First-principles data

Au2Pd2Hf in No. 12 by r²SCAN → shear modulus 58.1 GPa, Young's modulus 157 GPa, Poisson ratio 0.35, density 15.6 g/cm³, hydrostatic bulk modulus 175 GPa, universal anisotropy index 0.75